r²SCAN on r²SCAN+rVV10 geometries gives a surface O atom (bonded to Si, and to Hf of the adsorbate; 0.3 Å below the adsorbate-free surface's top heavy atom) beside the adsorbed product of the step O-Hf(NEtMe)3* + NH3 → O-Hf(NH2)(NEtMe)2* + HNEtMe (earlier: Hf(NEtMe)4 binds at O-H and loses NEtMe as HNEtMe) on α-cristobalite SiO<sub>2</sub>(101) slab with single (Q3) silanols at a coverage of 4.9 nm⁻² (coverage 0.61 per nm²) (remark: the product may have lower forms) a ground-state Bader charge of O of -1.49 e and a q<sub>Bader</sub>(O) with the core hole (hole charge included) of -0.84 e.